Compound	Symmetry	Case	Theory	Remark	Specific surface energy [J m-2]	experiment
Co2LaGe2	I4/mmm	(101) surface, film thickness 3.8 Å	r²SCAN	doubtful: it includes the strain energy of another functional's geometry	1.42	-
Ir2P	Fm-3m	(111) surface, 9.7 Å film	LDA	doubtful: it includes the strain energy of another functional's geometry	2.64	-
C54 TiSi2	Fddd	(001) surface, film thickness 4.3 Å	LDA	doubtful: it includes the strain energy of another functional's geometry	2.17	-
Co3Fe2	I4/mmm	(001) surface, film thickness 14.2 Å	GGA-PBEsol	doubtful: it includes the strain energy of another functional's geometry	2.75	-
Ta3CN2	Amm2	(010) surface, 13.8 Å film	GGA-PBE	-	3.03	-
β-Si3N4	P6_3/m	(0001) surface, film thickness 4.4 Å	PBE+D3	-	3.07	Si3N4 (phase not stated): mean surface energy = 1.8 J/m² (clean powder)
Al4InP2As3	R3m	(11-20) surface, film thickness 6.0 Å	GGA-PBE	doubtful: it includes the strain energy of another functional's geometry	0.72	-
skutterudite RhSb3	-	(110) surface, film thickness 9.8 Å	r²SCAN	-	1.02	-
GaInN2	Cm	(010) surface, film thickness 8.4 Å	SCAN	doubtful: it includes the strain energy of another functional's geometry	1.61	-
CdPbSSe	P6_3mc	(10-10) surface, film thickness 10.7 Å	LDA	doubtful: it includes the strain energy of another functional's geometry	0.32	-
Zn2SSe	P3m1	(11-20) surface, 7.7 Å film	MACE-MPA-0 (machine-learned potential)	-	0.32	-
CrCuS2	R3m	(11-20) surface, film thickness 5.3 Å	GGA-PBE	-	0.62	-
body-centered cubic W	-	(111) surface, film thickness 6.4 Å	LDA	doubtful: it includes the strain energy of another functional's geometry	4.13	W (Im-3m): mean surface energy = 2.8 J/m² (crystal-vapor)
ZnSiPAs	R3m	(11-20) surface, film thickness 3.9 Å	GGA-PBE	-	0.39	-
MoP4	C2/c	(001) surface, film thickness 5.4 Å	GGA-PBEsol	-	1.23	-
ZrHfO4	P2_1/m	(010) surface, film thickness 7.2 Å	GGA-PBE	-	0.91	-
rhombohedral Sb	-	(0001) surface, film thickness 11.0 Å	WC	doubtful: it includes the strain energy of another functional's geometry	0.28	-
rutile GeO2	P4_2/mnm	(001) surface, film thickness 5.8 Å	rigid-ion Morse (force field)	-	1.75	-
ZrS2	P2_1/c	(001) surface, film thickness 6.2 Å	GGA-PBEsol	-	0.63	-
GaLiAsI	R3m	(11-20) surface, film thickness 10.4 Å	GGA-PBE	-	0.33	-
Sn3Mg2O8	C2/m	(100) surface, film thickness 9.9 Å	GGA-PBEsol	-	0.54	-
InSc2N3	P-3m1	(10-10) surface, film thickness 8.4 Å	r²SCAN	doubtful: it includes the strain energy of another functional's geometry	3.11	-
rocksalt SnSe	Fm-3m	(001) surface, film thickness 17.8 Å	GGA-PBE	doubtful: it includes the strain energy of another functional's geometry	0.10	-
GaInSb2	P3m1	(11-20) surface, film thickness 4.5 Å	GGA-PBE	-	0.28	-
Ag	R-3m	(0001) surface, film thickness 4.7 Å	revPBE	doubtful: it includes the strain energy of another functional's geometry	0.56	Ag (Fm-3m): mean surface energy = 1.14 J/m² (crystal-vapour)
wurtzite CdTe	P63mc	(11-20) surface, 11.7 Å film	PBE+D3	doubtful: it includes the strain energy of another functional's geometry	0.30	-
Pb4GeSeTe4	R3m	(11-20) surface, film thickness 6.6 Å	GGA-PBE	doubtful: it includes the strain energy of another functional's geometry	0.34	-
MgLi5	P-62m	(10-10) surface, film thickness 9.1 Å	GGA-PBE	doubtful: it includes the strain energy of another functional's geometry	0.52	-
Ti4HfN5	Immm	(001) surface, film thickness 7.6 Å	PET-MAD-S 1.6 (machine-learned potential)	-	3.06	-
CuIrBeLi	F-43m	(110) surface, film thickness 9.8 Å	LDA (VWN)	doubtful: it includes the strain energy of another functional's geometry	1.79	-
SnFe3	P6_3/mmc	(0001) surface, film thickness 4.3 Å	WC	doubtful: it includes the strain energy of another functional's geometry	1.73	-
NbMnC2	P6_3/mmc	(10-10) surface, film thickness 7.3 Å	MACE-MPA-0 (machine-learned potential)	-	1.21	-